First-principles data

crystal, symmetry, case, functional, result
ordered Zr0.25Ti0.75N, "Cmmm, no. 65", -, r2SCAN, electronic density of states near the Fermi level (within about 0.4 eV) 0.401 states/eV per atom
CaBe2Ge2, P4/nmm, "neutral Ca-on-Ge antisite (5-fold site), 30-atom cell", PBE, electronic density of states near the Fermi level (within about 0.4 eV) 0.220 states/eV per atom
CdGePAs, "R3m, no. 160", "sulfur on the arsenic site (SAs), 1 in 7", PBEsol, electronic density of states near the Fermi level (within about 0.4 eV) 0.348 states/eV per atom
PdTaNbS6, -, sheet, LDA, electronic density of states near the Fermi level (within about 0.4 eV) 0.155 states/eV per atom
Ta2WTiSi4, "Pmm2, no. 25", "niobium on the tantalum site (NbTa) (next to 6 Si, 2 Ta and 4 W), 1 in 8", r2SCAN, electronic density of states near the Fermi level (within about 0.4 eV) 0.444 states/eV per atom
Ti8CN3, C222, -, AM05, electronic density of states near the Fermi level (within about 0.4 eV) 0.494 states/eV per atom
Mn2SbBi, "P-6m2, no. 187", "lead on the bismuth site (PbBi), 25% Pb", PBEsol, electronic density of states near the Fermi level (within about 0.4 eV) 0.561 states/eV per atom; spin polarisation in the vicinity of the Fermi level -8.17 %; total spin moment m_s of the cell 27.05 μB; highest spin magnetic moment among all atomic sites 3.595 μB
Ti2CN, "R-3m, no. 166", "neutral nitrogen-site vacancy (VN), 32-atom cell", rev-vdW-DF2, electronic density of states near the Fermi level (within about 0.4 eV) 0.345 states/eV per atom
TaWCN, "Pmm2, no. 25", -, PBEsol, electronic density of states near the Fermi level (within about 0.4 eV) 0.100 states/eV per atom
Si10C8SnGe, P1, -, TPSS, electronic density of states near the Fermi level (within about 0.4 eV) 0.094 states/eV per atom
GaAl5N3As3, "P3m1, no. 156", -, PBEsol, electronic density of states near the Fermi level (within about 0.4 eV) 0.111 states/eV per atom
MoSi2C3, "P3m1, no. 156", -, r2SCAN, electronic density of states near the Fermi level (within about 0.4 eV) 0.259 states/eV per atom